a shorted capacitor of wurtzite Al0.67Sc0.33N (0001) on Pt(111) and under Ti-ended TiN(111), 8 cation planes thick, ordered alloy with zigzag chains of the rarer cation, fcc Pt and rock-salt TiN strained to fit the film, abrupt single-domain model by r2SCAN+rVV10 (remark: not checked against measurements) → lower principal strain of the bottom electrode to fit the film (positive if tensile) 1.3 %, higher principal strain of the bottom electrode to fit the film (positive if tensile) 1.8 %, lower principal strain of the top electrode to fit the film (positive if tensile) -5.6 %, higher principal strain of the top electrode to fit the film (positive if tensile) -5.1 %